Computed values

Within rev-vdW-DF2, a layer of adsorbed Al(CH3) on the Al/Cu-terminated (101) facet of θ-CuAl2 (surface cell area 1.41 nm²) is found to have a WF at 7.1 per nm² of 4.44 eV, an adsorbate Bader charge, averaged over the adlayer, at 7.1 adsorbates/nm² of 0.37 e, a WF at 8.5 per nm² of 4.43 eV, an adsorbate Bader charge, averaged over the adlayer, at 8.5 adsorbates/nm² of 0.37 e, a WF at 9.9 per nm² of 4.36 eV and an adsorbate Bader charge, averaged over the adlayer, at 9.9 adsorbates/nm² of 0.34 e. Within r²SCAN on HSE06 geometries, Mn_Al in corundum (Al2O3) (charge +1, spin 3/2, about C3 symmetry, nucleus: Al with 6 O at 1.85 to 1.96 Å, 3.28 Å from the atom with the most spin, mean of 3 alike) (remark: the isotropic part lacks core polarization) is found to have an isotropic ²⁷Al HFCC of 2.25 MHz and a ²⁷Al anisotropic hyperfine constant b (A∥ = a + 2b) of 0.73 MHz.